Relaxed structures from a DFT study of C2H5 adsorbed on Si/Ti-terminated C54-TiSi2(131) (axes a < b < c)

They can include metastable forms and reference structures, such as a clean host or a free molecule. Learned potentials proposed many of the starting structures, and made any amorphous part.

A slab (C2H5Si48Ti24), relaxed in rev-vdW-DF2 with the first 36 atoms held:
79
Lattice="11.2998 0 0 -0.3276 9.7828 0 0 0 25" pbc="T T F"
Ti 2.534 0.134 6.02
Si -0.004 1.211 6
Si 8.731 2.317 6.04
Ti 6.192 3.394 6.02
Si 3.653 4.472 6
Si 1.088 5.578 6.04
Ti 9.849 6.655 6.02
Si 7.311 7.733 6
Si 4.746 8.839 6.04
Si 6.667 0.95 6.575
Si 4.103 2.057 6.615
Ti 1.564 3.134 6.596
Si 10.325 4.211 6.575
Si 7.76 5.317 6.615
Ti 5.221 6.395 6.596
Si 2.682 7.472 6.575
Si 0.117 8.578 6.615
Ti 8.879 9.656 6.596
Si 4.083 0.167 8.302
Si 1.518 1.274 8.342
Ti 10.279 2.351 8.322
Si 7.74 3.428 8.302
Si 5.175 4.535 8.342
Ti 2.636 5.612 8.322
Si 0.098 6.689 8.302
Si 8.832 7.796 8.342
Ti 6.294 8.873 8.322
Si 8.189 1.013 8.918
Ti 5.651 2.09 8.898
Si 3.112 3.168 8.878
Si 0.547 4.274 8.918
Ti 9.308 5.351 8.898
Si 6.769 6.428 8.878
Si 4.204 7.535 8.918
Ti 1.666 8.612 8.898
Si 10.427 9.69 8.878
Si 0.512 2.388 10.619
Ti 6.713 4.575 10.645
Si 4.178 5.663 10.62
Si 7.828 8.898 10.62
Si 5.586 0.259 10.679
Ti 3.039 1.329 10.676
Si 9.264 3.513 10.671
Si 1.621 6.779 10.685
Ti 10.356 7.849 10.684
Ti 9.723 1.037 11.221
Si 7.223 2.15 11.17
Ti 2.088 4.305 11.204
Si 10.893 5.402 11.175
Si 3.233 8.672 11.191
Si 0.946 0.001 11.278
Si 4.611 3.267 11.251
Si 8.274 6.498 11.305
Ti 5.742 7.572 11.306
Ti 7.122 0.321 12.862
Si 4.652 1.318 12.916
Ti 10.795 3.539 12.883
Si 8.32 4.558 12.907
Si 5.686 5.649 12.904
Ti 3.173 6.798 12.908
Si 0.701 7.808 12.912
Si 1.974 2.475 12.954
Si 9.277 8.974 12.979
Ti 6.219 3.251 13.435
Ti 2.529 0.018 13.451
Si 11.254 1.038 13.49
Si 8.75 2.119 13.528
Si 3.614 4.303 13.479
Si 1.105 5.38 13.503
Ti 9.912 6.499 13.467
Si 4.656 8.739 13.515
Si 7.301 7.631 13.572
H 9.042 5.745 15.378
C 7.474 7.286 15.485
H 9.666 7.481 15.518
H 6.704 6.562 15.797
C 8.869 6.758 15.822
H 7.286 8.228 16.024
H 9.034 6.606 16.901

A slab (C2H5Si48Ti24), relaxed in rev-vdW-DF2 with the first 36 atoms held:
79
Lattice="11.2998 0 0 -0.3276 9.7828 0 0 0 25" pbc="T T F"
Ti 2.534 0.134 6.02
Si -0.004 1.211 6
Si 8.731 2.317 6.04
Ti 6.192 3.394 6.02
Si 3.653 4.472 6
Si 1.088 5.578 6.04
Ti 9.849 6.655 6.02
Si 7.311 7.733 6
Si 4.746 8.839 6.04
Si 6.667 0.95 6.575
Si 4.103 2.057 6.615
Ti 1.564 3.134 6.596
Si 10.325 4.211 6.575
Si 7.76 5.317 6.615
Ti 5.221 6.395 6.596
Si 2.682 7.472 6.575
Si 0.117 8.578 6.615
Ti 8.879 9.656 6.596
Si 4.083 0.167 8.302
Si 1.518 1.274 8.342
Ti 10.279 2.351 8.322
Si 7.74 3.428 8.302
Si 5.175 4.535 8.342
Ti 2.636 5.612 8.322
Si 0.098 6.689 8.302
Si 8.832 7.796 8.342
Ti 6.294 8.873 8.322
Si 8.189 1.013 8.918
Ti 5.651 2.09 8.898
Si 3.112 3.168 8.878
Si 0.547 4.274 8.918
Ti 9.308 5.351 8.898
Si 6.769 6.428 8.878
Si 4.204 7.535 8.918
Ti 1.666 8.612 8.898
Si 10.427 9.69 8.878
Ti 3.054 1.311 10.643
Si 0.521 2.399 10.621
Si 4.171 5.64 10.618
Si 7.829 8.913 10.623
Si 5.606 0.256 10.673
Si 9.262 3.518 10.685
Ti 6.703 4.586 10.678
Si 1.605 6.78 10.68
Ti 10.356 7.85 10.677
Ti 9.728 1.047 11.208
Si 7.231 2.142 11.175
Si 10.877 5.409 11.193
Ti 5.742 7.564 11.207
Si 3.24 8.667 11.172
Si 0.952 0.005 11.255
Si 4.602 3.249 11.322
Ti 2.086 4.307 11.3
Si 8.263 6.522 11.274
Ti 7.135 0.285 12.89
Si 4.667 1.272 12.899
Si 2.028 2.392 12.916
Ti 10.814 3.537 12.911
Si 8.338 4.55 12.911
Ti 3.142 6.831 12.871
Si 0.672 7.83 12.92
Si 5.654 5.743 12.969
Si 9.297 8.999 12.957
Ti 2.232 9.771 13.437
Si 11.261 1.043 13.475
Si 8.729 2.138 13.51
Ti 6.218 3.264 13.453
Si 3.698 4.403 13.55
Si 1.017 5.46 13.525
Ti 9.845 6.538 13.453
Si 7.275 7.582 13.486
Si 4.771 8.625 13.529
H 5.091 3.035 15.28
C 4.221 3.764 15.312
H 3.418 3.091 15.658
H 5.278 5.572 15.96
C 4.516 4.867 16.33
H 3.607 5.448 16.539
H 4.88 4.441 17.279

A slab (C2H5Si48Ti24), relaxed in rev-vdW-DF2 with the first 36 atoms held:
79
Lattice="11.2998 0 0 -0.3276 9.7828 0 0 0 25" pbc="T T F"
Ti 2.534 0.134 6.02
Si -0.004 1.211 6
Si 8.731 2.317 6.04
Ti 6.192 3.394 6.02
Si 3.653 4.472 6
Si 1.088 5.578 6.04
Ti 9.849 6.655 6.02
Si 7.311 7.733 6
Si 4.746 8.839 6.04
Si 6.667 0.95 6.575
Si 4.103 2.057 6.615
Ti 1.564 3.134 6.596
Si 10.325 4.211 6.575
Si 7.76 5.317 6.615
Ti 5.221 6.395 6.596
Si 2.682 7.472 6.575
Si 0.117 8.578 6.615
Ti 8.879 9.656 6.596
Si 4.083 0.167 8.302
Si 1.518 1.274 8.342
Ti 10.279 2.351 8.322
Si 7.74 3.428 8.302
Si 5.175 4.535 8.342
Ti 2.636 5.612 8.322
Si 0.098 6.689 8.302
Si 8.832 7.796 8.342
Ti 6.294 8.873 8.322
Si 8.189 1.013 8.918
Ti 5.651 2.09 8.898
Si 3.112 3.168 8.878
Si 0.547 4.274 8.918
Ti 9.308 5.351 8.898
Si 6.769 6.428 8.878
Si 4.204 7.535 8.918
Ti 1.666 8.612 8.898
Si 10.427 9.69 8.878
Si 0.515 2.399 10.627
Si 4.179 5.647 10.622
Si 7.828 8.905 10.617
Si 5.603 0.26 10.687
Ti 3.046 1.331 10.697
Si 9.264 3.519 10.679
Ti 6.714 4.585 10.67
Si 1.615 6.779 10.676
Ti 10.361 7.848 10.667
Ti 9.727 1.044 11.203
Si 7.231 2.144 11.178
Ti 2.091 4.311 11.218
Si 10.885 5.41 11.176
Ti 5.739 7.558 11.248
Si 3.209 8.672 11.191
Si 0.941 0.006 11.266
Si 4.618 3.266 11.271
Si 8.262 6.529 11.297
Ti 7.154 0.287 12.883
Ti 10.797 3.556 12.895
Si 8.348 4.541 12.903
Si 5.683 5.686 12.941
Ti 3.17 6.782 12.88
Si 0.69 7.819 12.879
Si 9.303 8.991 12.949
Si 4.662 1.3 12.964
Si 1.965 2.49 12.974
Ti 6.229 3.245 13.445
Ti 9.877 6.527 13.441
Si 4.761 8.692 13.404
Ti 2.505 0.046 13.457
Si 11.253 1.062 13.472
Si 8.755 2.117 13.524
Si 3.663 4.293 13.48
Si 1.093 5.404 13.512
Si 7.341 7.583 13.509
H 3.422 6.944 14.983
C 3.957 7.937 15.052
H 1.942 8.752 15.419
H 3.609 0.219 15.536
H 4.81 7.695 15.706
C 3 8.939 15.725
H 2.979 8.841 16.82

A slab (C2H5Si48Ti24), relaxed in rev-vdW-DF2 with the first 36 atoms held:
79
Lattice="11.2998 0 0 -0.3276 9.7828 0 0 0 25" pbc="T T F"
Ti 2.534 0.134 6.02
Si -0.004 1.211 6
Si 8.731 2.317 6.04
Ti 6.192 3.394 6.02
Si 3.653 4.472 6
Si 1.088 5.578 6.04
Ti 9.849 6.655 6.02
Si 7.311 7.733 6
Si 4.746 8.839 6.04
Si 6.667 0.95 6.575
Si 4.103 2.057 6.615
Ti 1.564 3.134 6.596
Si 10.325 4.211 6.575
Si 7.76 5.317 6.615
Ti 5.221 6.395 6.596
Si 2.682 7.472 6.575
Si 0.117 8.578 6.615
Ti 8.879 9.656 6.596
Si 4.083 0.167 8.302
Si 1.518 1.274 8.342
Ti 10.279 2.351 8.322
Si 7.74 3.428 8.302
Si 5.175 4.535 8.342
Ti 2.636 5.612 8.322
Si 0.098 6.689 8.302
Si 8.832 7.796 8.342
Ti 6.294 8.873 8.322
Si 8.189 1.013 8.918
Ti 5.651 2.09 8.898
Si 3.112 3.168 8.878
Si 0.547 4.274 8.918
Ti 9.308 5.351 8.898
Si 6.769 6.428 8.878
Si 4.204 7.535 8.918
Ti 1.666 8.612 8.898
Si 10.427 9.69 8.878
Si 0.513 2.389 10.633
Si 4.168 5.66 10.62
Si 7.842 8.934 10.627
Si 5.599 0.252 10.666
Ti 3.05 1.329 10.665
Si 9.249 3.529 10.686
Ti 6.698 4.598 10.69
Si 1.626 6.769 10.67
Ti 10.355 7.833 10.689
Si 7.189 2.147 11.158
Ti 2.093 4.302 11.207
Si 10.885 5.391 11.193
Ti 5.75 7.572 11.198
Si 3.248 8.665 11.174
Si 0.655 9.751 11.2
Ti 9.71 1.078 11.346
Si 4.59 3.275 11.279
Si 8.255 6.54 11.274
Ti 7.136 0.296 12.892
Si 4.68 1.282 12.888
Ti 10.791 3.513 12.921
Si 8.31 4.566 12.877
Ti 3.143 6.806 12.884
Si 0.699 7.785 12.915
Si 2.035 2.49 12.983
Si 5.623 5.754 12.968
Si 9.256 8.947 13.001
Si 0.153 0.894 13.295
Ti 6.17 3.281 13.412
Ti 9.864 6.521 13.448
Ti 2.251 9.758 13.425
Si 3.629 4.343 13.507
Si 1.104 5.355 13.511
Si 7.244 7.572 13.509
Si 4.774 8.623 13.52
Si 8.629 2.224 13.637
H 10.675 3.231 15.039
C 9.722 2.647 15.213
H 10.082 1.689 15.626
H 8.53 4.37 15.85
C 8.919 3.425 16.265
H 8.06 2.832 16.616
H 9.539 3.674 17.143

A slab (C2H5Si48Ti24), relaxed in rev-vdW-DF2 with the first 36 atoms held:
79
Lattice="11.2998 0 0 -0.3276 9.7828 0 0 0 25" pbc="T T F"
Ti 2.534 0.134 6.02
Si -0.004 1.211 6
Si 8.731 2.317 6.04
Ti 6.192 3.394 6.02
Si 3.653 4.472 6
Si 1.088 5.578 6.04
Ti 9.849 6.655 6.02
Si 7.311 7.733 6
Si 4.746 8.839 6.04
Si 6.667 0.95 6.575
Si 4.103 2.057 6.615
Ti 1.564 3.134 6.596
Si 10.325 4.211 6.575
Si 7.76 5.317 6.615
Ti 5.221 6.395 6.596
Si 2.682 7.472 6.575
Si 0.117 8.578 6.615
Ti 8.879 9.656 6.596
Si 4.083 0.167 8.302
Si 1.518 1.274 8.342
Ti 10.279 2.351 8.322
Si 7.74 3.428 8.302
Si 5.175 4.535 8.342
Ti 2.636 5.612 8.322
Si 0.098 6.689 8.302
Si 8.832 7.796 8.342
Ti 6.294 8.873 8.322
Si 8.189 1.013 8.918
Ti 5.651 2.09 8.898
Si 3.112 3.168 8.878
Si 0.547 4.274 8.918
Ti 9.308 5.351 8.898
Si 6.769 6.428 8.878
Si 4.204 7.535 8.918
Ti 1.666 8.612 8.898
Si 10.427 9.69 8.878
Ti 3.037 1.326 10.645
Si 0.528 2.399 10.618
Si 4.17 5.651 10.625
Si 5.621 0.249 10.678
Si 9.264 3.516 10.682
Ti 6.707 4.582 10.692
Si 1.61 6.784 10.683
Ti 10.346 7.861 10.69
Si 7.817 8.919 10.66
Ti 9.758 1.038 11.143
Si 7.238 2.127 11.192
Ti 2.088 4.308 11.209
Si 10.879 5.422 11.179
Ti 5.733 7.552 11.242
Si 3.244 8.67 11.188
Si 0.955 0.003 11.26
Si 4.598 3.268 11.268
Si 8.247 6.526 11.31
Si 4.589 1.283 12.78
Ti 10.82 3.559 12.874
Si 8.346 4.532 12.907
Ti 3.146 6.796 12.884
Si 0.683 7.813 12.904
Si 2.009 2.47 12.974
Si 5.639 5.686 12.999
Si 9.245 9.053 12.988
Ti 7.073 0.401 13.066
Si -0.011 1.043 13.449
Ti 9.844 6.551 13.444
Ti 2.2 9.78 13.44
Si 8.913 2.049 13.457
Ti 6.239 3.15 13.493
Si 3.583 4.33 13.509
Si 1.089 5.401 13.521
Si 7.26 7.601 13.514
Si 4.704 8.65 13.526
C 6.235 1.679 15.159
H 6.82 3.878 15.266
H 6.848 0.775 15.362
H 5.203 1.451 15.462
C 6.771 2.902 15.88
H 7.813 2.791 16.209
H 6.137 3.203 16.727
